DFT results

Compound, Space group, Method, Remark, Result
Rb2TlGa3F12 (rubidium thallium gallium fluoride), "R-3m, no. 166", DFT (r2SCAN), -, average volume of rubidium atoms by Bader partitioning 28.9 Å3; average volume of thallium atoms by Bader partitioning 26.3 Å3; average volume of gallium atoms by Bader partitioning 6.5 Å3; average volume of fluorine atoms by Bader partitioning 14.9 Å3
LiScW2O8 (lithium scandium tungsten oxide), "C2/c, no. 15", hybrid DFT (HSE06), -, computed energy gap 4.9 eV
Na2TcBr6 (sodium technetium bromide), "P2_1/c, no. 14", hybrid DFT (HSE06), -, computed energy gap 2.7 eV
CsNiIrBr6 (cesium nickel iridium bromide), "P312, no. 149", r²SCAN+U+rVV10, -, 5p-projected electron count per Cs site in the occupied bands 6.0; centre of gravity of the occupied Cs 5p states with respect to the top of the valence band -7.90 eV; 3d-projected electron count per Ni site in the occupied bands 8.3; centre of gravity of the occupied Ni 3d states with respect to the top of the valence band -3.97 eV; 5d-projected electron count per Ir site in the occupied bands 7.6; centre of gravity of the occupied Ir 5d states with respect to the top of the valence band -2.04 eV
Ni8Ge2Si, Immm, DFT (r2SCAN), "metallic, and in good metals electrons carry most of the heat", Pugh ratio (K/G) 2.61; longitudinal wave velocity 5.94 km/s; vt 2.99 km/s; mean acoustic wave velocity 3.36 km/s; TD 445 K; glass limit of κ_lat 1.3 W/mK
Hf3Pt4Si4 (hafnium platinum silicide), "Immm, no. 71", DFT (r2SCAN), -, ε2^inter(3 eV) 15; ε2^inter(5 eV) 12
LaCu3Ti4O12 (lanthanum copper titanium oxide), "Im-3, no. 204", r²SCAN+U, -, ε2^inter(3 eV) 2.8; ε2^inter(5 eV) 5.5
Bi4Br2O5, "P2_1, no. 4", DFT (r2SCAN), -, Bi–O nearest-neighbor distance 2.08 Å; Bi–Br nearest-neighbor distance 3.10 Å
CrPd2Au, P4/mmm, DFT (r2SCAN), -, atomic volume 15 Å^3/atom
Sr-La-Ag-Zn compound SrLaAgZn, "F-43m, no. 216", DFT (r2SCAN), -, mean interband ε″ (800–2500 nm) 25
Ag2O6TeZr, "R-3, no. 148", DFT (r2SCAN), -, hole effective mass mh* in the (001) plane 2.3 m₀; hole effective mass along c 6.0 m₀
Ac5Am, Cmmm, DFT (r2SCAN), -, nearest-neighbour spacing d(Ac–Ac) 3.97 Å; Ac–Am nearest-neighbor distance 3.97 Å